Computed values

With r2SCANh, we obtain for orthorhombic Li₃B₃N₄ (space group Pbcm, orthorhombic) an average volume per atom of 8.4 A^3/atom.
Calculations on rhombohedral GaAlO₃ (space group R3c, rhombohedral) with r²SCAN yield an average volume per atom of 9.0 A^3/atom.